[r2SCAN] Na3YBr6 in Fm-3m, no. 225, external pressure of 2 GPa: mean atomic volume = 31.7 Å^3/atom
[HSE06@PBE] GeSn2N4 in I-42d, no. 122, external pressure of 16 GPa: calculated lowest direct band-gap energy E_dir = 2.571 eV